FeInIrS5 [C2/m] | HSE06+D3 | theoretical least direct gap: 2.11 eV | density: 5.65 g/cm³